We ran r2SCAN+rVV10 on the reaction Al-O + H2O → Al-OH + H-O of one molecule with one Al-O bond in LaAlO3 glass (at one 1.76 Å bond picked for a low transition state and for a low product, with the attacked Al bonded to 4 O, and the leaving O to 2 Al and 1 La at angles of 95° and 121° to the bond, in the product) (remark: a learned potential made the glass; other bonds change too; the attacked bond doesn't fully break) and found that its QTAIM charge of the attacked Al center is 2.50 e, its Bader charge q(O) of the leaving atom is -1.56 e, its Bader charge on the O atom of the molecule is -1.45 e and its net Bader charge on the transferring H is 0.67 e.
When a Si atom (in CH5OSi; bonded to H, O and C, and to O of the surface) of the adsorbed product of the step O-SiHMe(OEt)* + H2O → O-SiHMe(OH)* + EtOH (earlier: SiHMe(OEt)2 binds at O-H and loses OEt as EtOH) on am-SiO2 with a surface OH concentration of 4.1 per nm² (surface coverage 0.69 nm⁻²) is calculated with HSE06 ΔSCF on r2SCAN+rVV10 geometries (remark: not checked against measurements; one small patch, and a learned potential made the glass; the surface is metastable, as it has a lower form; the product may have lower forms), the core-level Si 2p3/2 binding-energy shift (relative to Si bonded to H, 2 O and C in gaseous SiHMe(OEt)2) is 0.72 eV.
We ran RPBE on Nb_4 cluster adsorbed on Pt(111) (adsorption only, no surface reaction) (remark: the same calculation in r2SCAN+rVV10 missed its lab check) and found that its total energy difference, heaped or upright configuration minus flat-lying configuration is 0.97 eV.
When a Ga atom (bonded to 4 O at 1.82 to 1.89 Å) (the 4th highest in coupling of 4 such) in amorphous In-Ga oxide (In:Ga = 1:5) (defect-free, quenched sample 4) is calculated with r2SCAN with semicore states (remark: such values missed their lab check; a learned potential made the glass), the C_Q(⁷¹Ga) is -13.3 MHz.
When an extra Ag atom in silicon-rich hydrogenated amorphous silicon nitride (SiN:H) with 13% H (charge +1, Fermi level at mid-gap, mean over cells' lowest sites) is calculated with DD-PBE0 on r2SCAN geometries (remark: not checked against measurements; the glass is a bond-switching model), the insertion energy relative to an isolated Ag atom is -0.63 eV.
We ran r2SCAN-D4/SMD//B3LYP-D4 on HF2⁻-mediated Si–Ge bond breaking with NH4⁺ participation in the SiGe model compound Si(OH)3-GeH3 in water (reactants plus 3 explicit H2O, preformed etchant complex conc. 1 M, associative mechanism) (remark: this method missed its lab check; the change with temperature is unreliable; ωB97M-V's barriers for Ge and SiGe are far above those from measured etch rates) and found that its log₁₀(k_TST/s⁻¹) per bond (80 °C, [preassociated etchant] = 1 M) is 5.3.
When HfO2 (polar orthorhombic Pca2₁) doped with Na on 6.25% of the cation sublattice and charge-balanced by vacancies on 4.69% of O sites (stress-free, single Hf30Na2O61 special quasirandom structure, collective polarization reversal through the nonpolar tetragonal intermediate) is calculated with r2SCAN+rVV10 (remark: this method missed its lab check; the path passes a structure below both polar states; the tetragonal structure is distorted; real films switch at far lower fields), the Ec (intrinsic, max. path slope, forward) is 9.1 MV/cm and the intrinsic coercive field from the maximum slope of the switching path, backward is 13.3 MV/cm.
We ran DLPNO-CCSD(T)/CBS//B3LYP-D4 plus ωB97M-V/SMD solvation on the aqueous-phase reaction between HOCl and SiH3(GeH3) forming HCl and SiH2(OH)(GeH3) (1 mol dm⁻³ in pure water, undissociated forms, no explicit solvent) (remark: checked against only a few measurements) and found that its G(products) − G(reactants) at 25 °C is -328.5 kJ mol⁻¹.
We ran ωB97M-V/SMD//B3LYP-D4 on H3O⁺-assisted Ga–As bond oxidation by H2O2 in aqueous solution for the Ga(OH)2(H2O)-AsH2 cluster model of GaAs (stepwise oxidation by 1 molar preassociated etchant with 3 added explicit waters) (remark: this method missed its lab check; includes the metal's uptake of water; the metal may hold too few waters) and found that its G(TS1) − G(separated reactants) for Ga–O bond formation with H transfer at 25 °C is 11.1 kJ mol⁻¹ and its ΔG of the intermediate vs. separated reactants (bond intact, new ligand other than H2O on the metal, 25 °C) is -35.0 kJ mol⁻¹.
When Ti(NMe2)4 adsorbed on GaN(0001), with OH on three in four of the top Ga atoms and H2O on the rest (coverage 0.95 per nm², reacted: TiC8H25N4 (with H from the surface, on O)) is calculated with rev-vdW-DF2//r2SCAN+rVV10 (remark: not checked against measurements; the slab has an unscreened polarization field; the surface is metastable, as it has a lower form; other products may be lower), the energy change on reactive adsorption of the gas-phase molecule (negative if exothermic) is -1.03 eV.
When barium and tungsten co-doped tetragonal-phase Hf0.5Zr0.5O2 (P42/nmc), at 6.25% and 6.25% of cation sites, respectively (fully relaxed, single Hf14Zr14Ba2W2O64 SQS) is calculated with DFT (LDA) (remark: not checked against measurements; the tetragonal cell is distorted, and is tetragonal only on average), the average high-frequency dielectric constant ε∞ is 5.43.
We ran CCSD(T)//ωB97X-D3(BJ) on the gas-phase dissociative electron attachment e⁻ + SiF3(NHtBu) → SiF2(NHtBu) + F⁻ (remark: not checked against measurements) and found that its thermodynamic threshold energy at 0 K is 3.75 eV.
When aqueous [Hf(C3H4O3)(H2O)6]²⁺ (dodecahedral, singlet, ligand bound by 1 alcohol O and 1 carboxyl O; ligand, in any protonation state: L-lactate) is calculated with B3LYP-D4/C-PCM with no outer waters, the maximum harmonic vibrational wavenumber is 3819 cm⁻¹.
We ran LAK ΔSCF on r2SCAN geometries on a Ga atom (with a share of the trapped electrons; neighbours O at 1.92, 1.93 and 1.94 Å; nearest metal Zn at 2.49 Å; 1.62 Å from the defect) at an O vacancy holding one H (charge -1; as H on metal; the missing O was bonded to 1 Ga and 2 Zn; nearest metals Ga at 1.6 Å, Zn at 1.7 Å, Zn at 2.3 Å, Zn at 3.1 Å and Zn at 3.2 Å) in In-Ga-Zn oxide (amorphous, 1:1:4 metal atomic ratio) (remark: not checked against measurements; a learned potential made the glass; metals trap two of the electrons, and in HSE06 such forms are almost never as stable as charge +1; without the cell's charged background, about 0.2 eV higher per unit of positive charge) and found that its ΔBE(Ga 2p) relative to the Ga mean in the defect-free film is -0.40 eV.
We ran RPBE on diffusion of rhenium atoms along the Σ9 coincidence-site-lattice symmetric tilt boundary (221)[1-10] in fcc iridium (remark: the same calculation in r2SCAN missed its lab check; not relaxed in its magnetic state) and found that its segregation energy referenced to the solute's lowest-energy site in bulk Ir (negative values favor segregation) is -0.13 eV.
We ran rev-vdW-DF2 with HSE06 band edges on a substitutional Ca impurity at the Mg site (CaMg) in rutile magnesium fluoride (space group P42/mnm, no. 136) (each chemical potential set to the energy per atom of the pure element) (remark: not checked against measurements) and found that its defect formation enthalpy with the Fermi energy at midgap is -0.33 eV and its stable charge state q at midgap EF is 0.00 e.